Computed values

Formula; Symmetry; Case; Theory; Result
AlCrO3; #148; at 600 K; r2SCAN+U; "median mean free path of heat-carrying phonons 26 nm; thermal-conductivity-weighted median phonon group velocity 5.2 km/s; median τph (heat carriers) 4.5 ps"
ScTi2O5; Cc; -; r2SCAN+U; "average phonon frequency of the Sc atoms 272 cm^-1; average phonon frequency of the Ti atoms 300 cm^-1; average phonon frequency of the O atoms 428 cm^-1"
Ca2MgPd2; #71; -; DFT (r2SCAN); "electron–phonon coupling constant λ 0.17; percentage of the electron-phonon coupling constant λ from the three lowest branches 33 %; superconducting critical temperature Tc 0.00 K; anisotropic Tc 0.00 K; phonon-enhanced Sommerfeld coefficient 5.7 mJ/(K² mol of formula units); N(EF) for both spins 0.41 per eV per atom"
BiNi2BP2O10; #11; -; r2SCAN+U; cv at 298 K 0.460 J g⁻¹ K⁻¹
AgCoF3; R-3c; -; r2SCAN+U and HSE06; maximum polar-mode LO frequency ωLO 501 cm^-1
CdSnAsP; #9; -; r2SCAN+rVV10; cv at 298 K 0.275 J g⁻¹ K⁻¹
Fe6AlGe; #123; -; DFT (PBEsol); "spin-resolved e-ph coupling parameter λ (minority spin) 0.38; spin-resolved λtr for the minority channel 0.38"
Ba2MgBi2; #36; -; HSE06 + spin-orbit coupling; "intrinsic Seebeck coefficient at room temperature -382 μV/K; intrinsic Seebeck coefficient at 600 K -177 μV/K; intrinsic Seebeck coefficient at 900 K -102 μV/K"
ZnAlAsS; #160; -; r2SCAN + spin-orbit coupling; intrinsic σ/τ at 900 K 8.2e-05 ×10¹⁸ per Ω m s
Ba2YNbO6; #87; p-type carriers; r2SCAN + spin-orbit coupling; "thermopower at room temperature for a doping level of 1e+18 cm⁻³ 775 μV/K; thermopower at room temperature for a doping level of 1e+19 cm⁻³ 576 μV/K; thermopower at room temperature for a doping level of 1e+20 cm⁻³ 378 μV/K; thermopower at room temperature for a doping level of 1e+21 cm⁻³ 182 μV/K"
delafossite NdCuO2; -; at 300 K; DFT (r2SCAN); "median mean free path of heat-carrying phonons 30 nm; thermal-conductivity-weighted median phonon group velocity 2.7 km/s; median τph (heat carriers) 9.2 ps"
FePS; #14; -; DFT (r2SCAN); "high-frequency dielectric constant 19.4; ionic contribution to the dielectric constant 8.79; refractive index 4.40; birefringence magnitude 0.192; reflectivity below the band gap 0.397; αel 8.01 Å³ per formula unit"
Ba3MnNb2O9; #164; at 600 K; r2SCAN+U; "phonon frequency below which 50% of the heat is carried 68 cm^-1; phonon frequency below which 90% of the heat is carried 295 cm^-1"
La6MnSn2S14; #143; -; r2SCAN and PBEsol+U; ε(0) 19.5
NbCrGe; #189; XPS Ge 3d signal, reference: germanium, in space group 227; DFT (r2SCAN); "XPS binding energy referenced to EF 28.38 eV; core-level shift -0.98 eV; initial-state component of the XPS chemical shift -0.72 eV; core-level shift due to final-state effects -0.26 eV"
Ca2VO4Cl; #57; -; hybrid DFT (HSE06); "high-frequency dielectric constant 3.21; refractive index 1.79; birefringence magnitude 0.028; reflectivity below the band gap 0.081; αel 12.5 Å³ per formula unit"